harmonic transition-state theory on RPBE//rev-vdW-DF2 run on splitting of cyclo[CH(O)CH2CH2CHCHCH2CH2CH] into cycloocta-1,5-diene and atomic oxygen on iridium (111) (all species adsorbed), cod: 1,5-cyclooctadiene finished: log10 of the forward rate constant in s⁻¹ at 200 °C = 3.0, log10 of the forward rate constant in s⁻¹ at 300 °C = 4.8, log10 of the forward rate constant in s⁻¹ at 400 °C = 6.1, lg(k_rev/s⁻¹) at 300 °C, site-normalised, unit coverages = 1.7
harmonic transition-state theory on optB88-vdW//rev-vdW-DF2 run on elementary step Mo(CH2CHCH2)(CO)* + * → Mo(CH2CHCH2)* + CO* on Mo(111) (remark: the same calculation in rev-vdW-DF2 missed its lab check on barriers; the saddle has no imaginary mode on a rigid slab) finished: log10 of the forward rate constant in s⁻¹ at 200 °C = 12.2, log10 of the forward rate constant in s⁻¹ at 300 °C = 12.3, log10 of the forward rate constant in s⁻¹ at 400 °C = 12.4, lg(k_rev/s⁻¹) at 300 °C, site-normalised, unit coverages = 11.0
harmonic transition-state theory on rev-vdW-DF2 run on Ru(C2H4)* → Ru* + C2H4* on the Ru(10-11) surface (remark: this method missed its lab check on barriers; DFT didn't follow the whole path) finished: log10 of the forward rate constant in s⁻¹ at 200 °C = 8.7, log10 of the forward rate constant in s⁻¹ at 300 °C = 9.3, log10 of the forward rate constant in s⁻¹ at 400 °C = 9.7, lg(k_rev/s⁻¹) at 300 °C, site-normalised, unit coverages = 8.7
harmonic transition-state theory on rev-vdW-DF2 run on ring cleavage of surface-bound cyclo[C(O)CCHCHCCHCHCH2] to give the open-chain species CCHCHCCHCHCH2CO* on Rh(211) (remark: this method missed its lab check on barriers) finished: log10 of the forward rate constant in s⁻¹ at 200 °C = 10.0, log10 of the forward rate constant in s⁻¹ at 300 °C = 10.6, log10 of the forward rate constant in s⁻¹ at 400 °C = 11.0, log10(k_rev/s⁻¹) at 300 °C = 0.8
harmonic transition-state theory on RPBE//rev-vdW-DF2 run on the reaction cyclo[C(O)CH2CHCHCHCHCHCH]* + O* → cyclo[C(O)CHCHCHCHCHCHCH]* + OH* on Cu(111) finished: log10 of the forward rate constant in site⁻¹ s⁻¹ at 200 °C and unit coverages = 7.7, log10 of the forward rate constant in site⁻¹ s⁻¹ at 300 °C and unit coverages = 8.6, log10 of the forward rate constant in site⁻¹ s⁻¹ at 400 °C and unit coverages = 9.3, lg(k_rev/s⁻¹) at 300 °C, site-normalised, unit coverages = 5.6
harmonic transition-state theory on optB88-vdW//rev-vdW-DF2 run on decomposition of adsorbed CHC(CH)N to adsorbed CHCCH and adsorbed N on silicon-terminated CoSi2(111) with 16.1 preadsorbed silicon atoms per square nanometer, 1.12 nm² cell (remark: the same calculation in rev-vdW-DF2 missed its lab check on clean surfaces' barriers) finished: log10 of the forward rate constant in s⁻¹ at 200 °C = 4.1, log10 of the forward rate constant in s⁻¹ at 300 °C = 5.7, log10 of the forward rate constant in s⁻¹ at 400 °C = 6.9
harmonic transition-state theory on optB88-vdW//rev-vdW-DF2 run on the reaction Mo(HF)NF* → MoNF* + HF* on Mo/N-terminated β-Mo2N(001) (remark: the same calculation in rev-vdW-DF2 missed its lab check on barriers; no saddle, as the path falls straight to the products) finished: log10 of the forward rate constant in s⁻¹ at 200 °C = 12.2, log10 of the forward rate constant in s⁻¹ at 300 °C = 12.3, log10 of the forward rate constant in s⁻¹ at 400 °C = 12.4
harmonic transition-state theory on RPBE//rev-vdW-DF2 run on H atom transfer from adsorbed TiHBr3 to the Al-terminated Al3Ti(110) surface, leaving TiBr3* finished: log10 of the forward rate constant in s⁻¹ at 200 °C = 6.9, log10 of the forward rate constant in s⁻¹ at 300 °C = 8.1, log10 of the forward rate constant in s⁻¹ at 400 °C = 8.9